Task: estimate the r²SCAN+rVV10 result for amorphous Si$_{0.71}$Sr$_{0.19}$La$_{0.1}$O$_{1.76}$ (remark: a learned potential made the glass).
Answer: electronic dielectric constant ε$_{el}$ 2.57 and ε(0) 7.80

Q: What does r²SCAN+rVV10 give for amorphous Hf$_{0.65}$Si$_{0.22}$Y$_{0.13}$O$_{1.935}$ (remark: a learned potential made the glass)?
A: The electronic dielectric constant ε$_{el}$ is 3.83 and the ε(0) is 15.2.

Q: What does r²SCAN+rVV10 give for amorphous Al$_{0.73}$Ge$_{0.27}$O$_{1.635}$ (remark: a learned potential made the glass)?
A: The electronic dielectric constant ε$_{el}$ is 2.94 and the ε(0) is 9.31.

Task: estimate the r²SCAN+rVV10 result for amorphous Sn46Ga34In20 oxide (remark: a learned potential made the glass).
Answer: electronic dielectric constant ε$_{el}$ 4.18 and ε(0) 15.2

Q: What does r²SCAN+rVV10 give for amorphous Si$_{0.6}$B$_{0.4}$O$_{1.8}$ (remark: a learned potential made the glass)?
A: The electronic dielectric constant ε$_{el}$ is 2.14 and the ε(0) is 3.62.

Task: estimate the r²SCAN+rVV10 result for amorphous AlScO$_x$N$_y$ (Al:Sc = 90:10, O:N = 73:27) (remark: a learned potential made the glass).
Answer: electronic dielectric constant ε$_{el}$ 3.42 and ε(0) 10.4

Task: estimate the r²SCAN+rVV10 result for amorphous Ge$_{0.09}$As$_{0.47}$Te$_{0.44}$ (remark: a learned potential made the glass).
Answer: electronic dielectric constant ε$_{el}$ 14.1 and ε(0) 22.1

Task: estimate the r²SCAN+rVV10 result for amorphous Sn$_{0.77}$Zn$_{0.13}$W$_{0.1}$O$_{1.97}$ (remark: a learned potential made the glass).
Answer: electronic dielectric constant ε$_{el}$ 4.24 and ε(0) 14.5

Q: What does r²SCAN+rVV10 give for amorphous In$_{0.7}$Hf$_{0.3}$O$_{1.65}$ (remark: a learned potential made the glass)?
A: The electronic dielectric constant ε$_{el}$ is 4.37 and the ε(0) is 18.7.

Task: estimate the r²SCAN+rVV10 result for amorphous HfLuSiO$_x$N$_y$ (Hf:Lu:Si = 85:9:6, O:N = 50:50) (remark: a learned potential made the glass).
Answer: electronic dielectric constant ε$_{el}$ 5.75 and ε(0) 23.1

Task: estimate the r²SCAN+rVV10 result for amorphous In$_{0.12}$Si$_{0.35}$Te$_{0.53}$ (remark: a learned potential made the glass).
Answer: electronic dielectric constant ε$_{el}$ 9.73 and ε(0) 14.0

Q: What does r²SCAN+rVV10 give for amorphous Hf$_{0.53}$Sr$_{0.3}$Sc$_{0.17}$O$_{1.615}$ (remark: a learned potential made the glass)?
A: The electronic dielectric constant ε$_{el}$ is 3.89 and the ε(0) is 17.1.

Task: estimate the r²SCAN+rVV10 result for amorphous Ge$_{0.15}$As$_{0.21}$Te$_{0.64}$ (remark: a learned potential made the glass).
Answer: electronic dielectric constant ε$_{el}$ 15.4 and ε(0) 24.3

Task: estimate the r²SCAN+rVV10 result for amorphous SiAlCaO$_x$N$_y$ (Si:Al:Ca = 60:23:17, O:N = 41:59) (remark: a learned potential made the glass).
Answer: electronic dielectric constant ε$_{el}$ 3.45 and ε(0) 9.18

Task: estimate the r²SCAN+rVV10 result for amorphous Ge$_{0.15}$As$_{0.11}$Se$_{0.55}$S$_{0.19}$ (remark: a learned potential made the glass).
Answer: electronic dielectric constant ε$_{el}$ 6.16 and ε(0) 7.88

Q: What does r²SCAN+rVV10 give for amorphous Si–N (45 at.% Si and 55 at.% N, density 2.8 g/cm³) (remark: a learned potential made the glass)?
A: The electronic dielectric constant ε$_{el}$ is 4.55 and the ε(0) is 8.99.

Q: What does r²SCAN+rVV10 give for an amorphous solid of 80.0% TeO2, 10.0% Li2O, 10.0% Nb2O5 by moles (remark: a learned potential made the glass)?
A: The electronic dielectric constant ε$_{el}$ is 4.35 and the ε(0) is 24.8.

Task: estimate the r²SCAN+rVV10 result for amorphous Al$_{0.49}$P$_{0.3}$B$_{0.21}$O$_{1.8}$ (remark: a learned potential made the glass).
Answer: electronic dielectric constant ε$_{el}$ 2.36 and ε(0) 5.30

Q: What does r²SCAN+rVV10 give for amorphous In$_{0.39}$Sn$_{0.39}$Ga$_{0.22}$O$_{1.7}$ (remark: a learned potential made the glass)?
A: The electronic dielectric constant ε$_{el}$ is 4.24 and the ε(0) is 15.8.

Q: What does r²SCAN+rVV10 give for amorphous As$_{0.3}$Te$_{0.26}$Se$_{0.2}$S$_{0.24}$ (remark: a learned potential made the glass)?
A: The electronic dielectric constant ε$_{el}$ is 10.3 and the ε(0) is 18.7.

Q: What does r²SCAN+rVV10 give for amorphous Sb$_{0.43}$Se$_{0.57}$ (remark: a learned potential made the glass)?
A: The electronic dielectric constant ε$_{el}$ is 12.4 and the ε(0) is 35.1.

Q: What does r²SCAN+rVV10 give for amorphous Si$_{0.24}$S$_{0.76}$ (remark: a learned potential made the glass)?
A: The electronic dielectric constant ε$_{el}$ is 3.78 and the ε(0) is 4.61.

Task: estimate the r²SCAN+rVV10 result for amorphous Al$_{0.65}$Hf$_{0.35}$O$_{1.675}$ (remark: a learned potential made the glass).
Answer: electronic dielectric constant ε$_{el}$ 3.42 and ε(0) 12.5

Q: What does r²SCAN+rVV10 give for amorphous Ga50Sn23Zn18Zr9 oxide (remark: a learned potential made the glass)?
A: The electronic dielectric constant ε$_{el}$ is 3.92 and the ε(0) is 13.8.